Computed values

- low-density non-crystalline InGaZnO4 (mass density 5.53 g/cm³), O atom (bonded to 3 In and 1 Zn; 3.16 Å from the defect) at interstitial H (charge -1; as a hydroxyl; nearest metals Zn at 2.3 Å, In at 2.5 Å, In at 2.6 Å, In at 3.0 Å and Ga at 3.5 Å): LAK on r2SCAN geometries (remark: such values missed their lab check; a learned potential made the glass; metals trap two of the electrons, and in HSE06 such forms are almost never as stable as charge +1; includes a lasting rearrangement of the glass) quadrupole coupling C_Q of ¹⁷O 1.85 MHz